the Sb_5 cluster on α-cristobalite SiO2(101) (2.4 OSiMe3/nm², 2.4 OH/nm²) (lowest heaped or upright form) was studied in r2SCAN+rVV10 (remark: an atom lies within the surface), where its shortest Sb-Sb distance in the cluster equals 2.80 angstrom, its minimum distance to surface H atoms equals 2.98 angstrom, its Bader net charge on the supported cluster (positive = electron-deficient) equals 0.10 e, its net Hirshfeld spin moment of the cluster equals 0.9 Bohr magnetons and its cluster adhesion energy referenced to the unrelaxed gas-phase cluster in its supported shape (positive means bound) equals 0.65 eV.
Sb_6 adsorbed on the (2×2) O(hcp)/Ru(0001) surface at 0.25 ML O coverage (lowest heaped or upright form) was studied in r2SCAN+rVV10 (remark: the slab's magnetism may be an artefact), where its shortest Sb-Sb distance in the cluster equals 3.01 angstrom, its minimum distance to surface O atoms equals 2.50 angstrom, its Bader net charge on the supported cluster (positive = electron-deficient) equals 1.41 e, its net Hirshfeld spin moment of the cluster equals 0.0 Bohr magnetons and its cluster adhesion energy referenced to the unrelaxed gas-phase cluster in its supported shape (positive means bound) equals 11.43 eV.